DFT results

r²SCAN+rVV10 predicts that Cu$_{2}$ZnSiS$_{4}$(010) [Pmn2$_{1}$] covered by Cu(110) [Fm-3m] (remark: this method failed a lab check: work of separation) has an ideal work of separation (W$_{sep}$) of 1.33 J/m².
r²SCAN+rVV10 predicts that LaN(100) [Fm-3m] covered by CaO(100) [Fm-3m] has an ideal work of separation (W$_{sep}$) of 0.531 J/m², a shortest nearest-neighbour distance across the interface of 2.82 Å and a dipole-induced potential shift at the interface of -0.601 eV.
r²SCAN+rVV10 gives Hf$_{3}$AlN(010) [Cmcm] covered by TaS$_{2}$(0001) [P6$_{3}$/mmc], fit 2 an ideal work of separation (W$_{sep}$) of 3.42 J/m², a shortest nearest-neighbour distance across the interface of 2.42 Å and a contact potential difference Φ(TaS$_{2}$) − Φ(Hf$_{3}$AlN) of 1.83 eV.
r²SCAN+rVV10 gives P4/nmm PbClF(001) on R-3m RbYS2(0001) an ideal work of separation (W$_{sep}$) of 0.206 J/m², a shortest nearest-neighbour distance across the interface of 3.44 Å and a dipole-induced potential shift at the interface of 1.77 eV.